Computed values

| formula | symmetry | case | theory | ΔE_sub [eV] |
|---|---|---|---|---|
| Mo3NbSe6Te2 | P1 | As substituting for Te (next to 1 Mo and 2 Nb), substituted fraction x = 1/4 | r²SCAN+D3(BJ) | 0.7 |